Calculated properties

Task: estimate the r²SCAN+rVV10 result for ScFe6Ge4 (R-3m) (remark: not the ground state; doubtful: it includes the strain energy of another functional's geometry).
Answer: heat of formation -0.25 eV/atom

Q: What does r2SCAN give for a neutral As vacancy (site 1 of 4) in InGaAs2 (R3) (32-atom cell) (remark: doubtful)?
A: The cell spin magnetic moment is 1 μ_B.

Q: What does HSE06 give for the (10-11) surface of Pd2AgSn4 (R-3m) (3.7 Å film)?
A: The theoretical electronic band gap is 0.00 eV.

Task: estimate the SG4 result for the (100) orthorhombic BaInP surface (Pnma, No. 62) (d_slab = 3.8 Å).
Answer: theoretical electronic band gap 0.47 eV